DFT results

Ag₂ZrCl₆ (R-3), +2% (0001) biaxial strain / PET-MAD-S 1.6+D3(BJ) (machine-learned potential) / strain-induced change in total energy 2.131 meV atom⁻¹ / mean biaxial stress (tension positive) 0.662 GPa
wurtzite MgSe (P63mc), +2.4% biaxial strain in the (11-20) plane / GGA-PBEsol / strain-induced change in total energy 6.145 meV atom⁻¹ / mean biaxial stress (tension positive) 1.640 GPa
ordered InP₀.₂As₀.₈ (I-4m2), -1.2% (001) biaxial strain / GFN1-xTB (tight binding) / strain-induced change in total energy 1.308 meV atom⁻¹ / mean biaxial stress (tension positive) -0.620 GPa
NaLiCdO2 (C2/m), +2.25% biaxial strain in the (001) plane, other dimensions held / r²SCAN (remark: doubtful: two programs disagree under PBEsol) / strain-induced change in total energy 6.999 meV atom⁻¹